hexagonal Cu1 P3 Sr2 Zn2 (space group P6$_3$/mmc)
functional: Boltzmann equation in the hybrid HSE06
κ$_C$/(κ$_P$ + κ$_C$) at 300 K (phonon BTE, HSE06): 3.58 %
lattice thermal conductivity anisotropy ratio κ$_{max}$/κ$_{min}$ at 300 K (BTE, HSE06): 1.76
HSE06 Boltzmann-transport lattice thermal conductivity κ$_l$ along the poorest-conducting direction at 300 K: 3.69 W/m-K
average phonon linewidth-to-frequency ratio at 300 K from the Boltzmann transport equation with HSE06: 1.90 %
HSE06 lattice thermal conductivity κ$_{lat}$ at 300 K, averaged over x, y and z: 5.57 W/m-K

hexagonal N1 Si3 W5 (space group P6$_3$/mcm)
functional: r²SCAN
density: 14.20 g/cm³
ΔE vs. competing phases: 340 meV per atom
cohesive energy: 6.54 eV per atom
density of states at the Fermi energy: 0.59 per eV per atom

hexagonal P1 Sn1 Tl1 (space group P6$_3$mc)
functional: r2SCAN+rVV10
remark: with spin-orbit coupling
ΔE vs. competing phases: 34 meV per atom

orthorhombic O1 Sn1(111) surface (space group Cmcm)
functional: r2SCAN+rVV10
remark: perhaps lowered by a distortion
γ$_{surf}$: 0.25 J/m^2

monoclinic Sb1 Tl1 (space group C2/m)
functional: r²SCAN
magnetic moment: 0.00 μ_B/atom

monoclinic Ge2 O6 Sn1 (space group C2/c)
functional: r2SCAN+rVV10, without spin-orbit coupling, over all directions
conduction-band effective mass: 0.35 m_e

tetragonal Mn4 Si2 Zr1 (space group P4$_2$/mnm)
functional: r²SCAN
density: 6.14 g/cm³
ΔE vs. competing phases: 39 meV per atom
cohesive energy: 4.44 eV per atom
density of states at the Fermi energy: 0.49 per eV per atom

Zr3ZnO (space group Cmcm)
functional: r2SCAN with the coupling to phonons
electronic heat capacity coefficient calculated with r2SCAN, after any correction for spin-orbit interaction: 10.65 mJ/(mol K²)

triclinic I1 Ta1 Te4 (space group P$\bar{1}$)
functional: HSE
calculated direct band gap: 0.69 eV
calculated E$_g$ (with SOC): 0.56 eV

Y3NiZn3Ge2 (space group P-62m)
functional: r²SCAN
modulus of rigidity: 53 GPa
E-modulus: 134 GPa

tetragonal Be1 O1 (space group P4$_2$/mnm)
functional: HSE
calculated direct band gap: 9.18 eV
experiment: Be1 O1 (wurtzite, P63mc): band gap 10.5 eV (approximate value)

monoclinic Ag1 Cu1 Mg1 S4 Si1 (space group Pc)
functional: r²SCAN
electronic part of the relative permittivity (ε$_{el}$): 5.64
lowest optical phonon frequency at Γ: 43 cm⁻¹
highest optical phonon frequency for q → 0 including the nonanalytic term: 547 cm⁻¹
mean infrared-active phonon frequency: 270 cm⁻¹

rhombohedral As3 Cd4 Na1 (space group R$\bar{3}$m)
functional: Meep, on r2SCAN
WGP extinction ratio at 365 nm: 33.5 dB
wire-grid polarizer transmittance at 365 nm: 64 %

tetragonal O4 Pb1 Sn1 (space group I$\bar{4}$)
functional: DD-r2SCANH with spin-orbit coupling
calculated VBM–CBM gap: 3.83 eV

tetragonal In1 Ni2 Y2(100) surface (space group P4/mbm), no spin
functional: r²SCAN
γ$_{surf}$: 1.43 J/m^2

trigonal Ca1 Mg2 N2 (space group P$\bar{3}$m1)
functional: r²SCAN
modulus of rigidity: 82 GPa
E-modulus: 198 GPa

cubic N1 Sc3 Sn1 (space group Pm$\bar{3}$m)
functional: the bands' velocities (r2SCAN, with PBEsol's spin-orbit correction)
r²SCAN intraband plasma frequency with spin-orbit coupling correction, if any: 3.74 eV

monoclinic SrNb$_2$O$_6$
functional: r²SCAN
formation enthalpy: -3.13 eV per atom

orthorhombic O1 Si1 Sr3 (space group Pnma)
functional: r2SCAN+rVV10
bulk modulus K: 52 GPa

rhombohedral O12 Te1 Y6 (space group R$\bar{3}$), temperature: 300, mass of: Te, mass: 96.0
functional: Boltzmann equation in r2SCAN, with Te's mass set to 96
orientation-averaged phonon thermal conductivity at 300 K from the Boltzmann transport equation using r²SCAN and a modified mass for one element: 6.27 W/m-K
lattice thermal conductivity along the most conductive direction at 300 K (BTE, r2SCAN, atomic mass of one element changed): 7.43 W/m-K
smallest principal component of the lattice thermal conductivity tensor at 300 K from the Boltzmann transport equation with r²SCAN and a modified mass for one element: 5.69 W/m-K
ratio of κ$_{ph}$ along the most conductive direction to that along the least conductive at 300 K with one element assigned a different mass (Boltzmann transport, r²SCAN meta-GGA): 1.30
direction-averaged κ$_L$ at 300 K without isotope scattering (r2SCAN phonon BTE, modified atomic mass for one element): 6.28 W/m-K
mean fractional linewidth ⟨Γ/ω⟩ at T = 300 K from the phonon BTE (r2SCAN, one element assigned a different mass): 1.63 %

trigonal As2 Gd3 Te1 (space group P$\bar{3}$m1)
functional: r²SCAN
bulk modulus K: 72 GPa

NaBi2FeO6 (space group R3)
functional: r2SCAN+U
formation enthalpy: -1.41 eV per atom

monoclinic Hf3 Li1 Si3(001) surface (space group C2/m)
functional: r²SCAN
vacuum work function: 3.48 eV

hexagonal Al2 In1 N3 (space group P6$_3$mc)
functional: r²SCAN
formation enthalpy: -1.00 eV per atom